DFT results

monoclinic Ga<sub>2</sub>In<sub>2</sub>P<sub>3</sub>As (Cc, monoclinic); DFT-PBEsol; energy per atom referenced to the Cmm2 atomic arrangement: 6.287 meV atom⁻¹
monoclinic In<sub>2</sub>Ga<sub>2</sub>PAs<sub>3</sub> (Cc, monoclinic), P1 order with 58% unlike pairs; DFT (LDA) (remark: doubtful: it includes the strain energy of another functional's geometry); energy per atom referenced to the Cmm2 atomic arrangement: 4.635 meV atom⁻¹